Calculated properties

1. BiSnSbO₆ in P312, Zr on the Bi site, in the growth that favours it most: r²SCAN with HSE06 band edges formation energy (charge +1, Fermi level at VBM) -0.67 eV, formation energy (charge -1, Fermi level at VBM) 5.10 eV
2. CsAs₂Se₃ in Pnma, As-site vacancy, site 4c at 0.49 0.25 0.78, in the growth that favours it most: r²SCAN+rVV10 with HSE06 band edges formation energy (charge -1, Fermi level at VBM) 2.23 eV, formation energy (charge -2, Fermi level at VBM) 3.58 eV, formation energy (charge -3, Fermi level at VBM) 4.92 eV
3. CaGa2O4 in Pna21, Ga vacancy, site 4a at 0.15 0.24 0.35, in the growth that favours it most: r²SCAN with HSE06 band edges (remark: further charges may be stable) formation energy (charge +3, Fermi level at VBM) 1.05 eV, formation energy (charge +2, Fermi level at VBM) 1.51 eV, formation energy (charge +1, Fermi level at VBM) 2.59 eV, formation energy (charge 0, Fermi level at VBM) 4.95 eV, formation energy (charge -1, Fermi level at VBM) 7.26 eV, formation energy (charge -2, Fermi level at VBM) 9.77 eV
4. Mg₂Ge₃O₈ in C2/m, interstitial Mg, in the growth that favours it most: r²SCAN with HSE06 band edges (remark: further charges may be stable) formation energy (charge +2, Fermi level at VBM) -3.77 eV
5. KZn4P3 in R-3m, O on P's site, site 6c at 0 0 0.27, in the growth that favours it most: r²SCAN with HSE06 band edges formation energy (charge +1, Fermi level at VBM) 1.15 eV, formation energy (charge -1, Fermi level at VBM) 3.18 eV
6. K3B6O10Br in R3m, Br vacancy, in the growth that favours it most: r²SCAN with HSE06 band edges formation energy (charge +1, Fermi level at VBM) -3.06 eV, formation energy (charge 0, Fermi level at VBM) 1.56 eV, formation energy (charge -1, Fermi level at VBM) 7.84 eV
7. Sb₄Se₃S₃ in Pmc2₁, Sn on the Sb site, site 2b at 0.5 0.42 0.94, in the growth that favours it most: r²SCAN+rVV10 with HSE06 band edges (remark: further charges may be stable) formation energy (charge +1, Fermi level at VBM) 0.10 eV, formation energy (charge 0, Fermi level at VBM) 0.62 eV, formation energy (charge -1, Fermi level at VBM) 1.09 eV
8. KNa₂O(OH) in I4mm, Ba on the K site, in the growth that favours it most: r²SCAN with HSE06 band edges formation energy (charge +1, Fermi level at VBM) -1.80 eV, formation energy (charge 0, Fermi level at VBM) 2.01 eV